Calculations on C3H6NNaO4 in P21/c with r2SCAN+rVV10 yield an EFG tensor eigenvalue Vzz for Na of -0.61 ×10²¹ V/m², a ηQ(Na) of 0.46, an unsigned quadrupole coupling constant (QCC) of Na of 1.53 MHz, a position of the highest-frequency peak in the sodium NQR spectrum of 0.789 MHz, an EFG tensor eigenvalue Vzz for N of -11.9 ×10²¹ V/m² and a ηQ(N) of 0.46.